DFT results

| compound | space group | case | theory | strain energy Es [meV atom⁻¹] | average in-plane stress (σxx + σyy)/2 (tensile > 0) [GPa] |
|---|---|---|---|---|---|
| cubic indium nitride | - | -2.4% biaxial strain in the (001) plane | r²SCAN | 8.524 | -3.620 |
| wurtzite cadmium telluride | P6_3mc | +1.5% biaxial strain in the (11-20) plane, other dimensions held | Stillinger-Weber (force field) | 3.130 | 0.944 |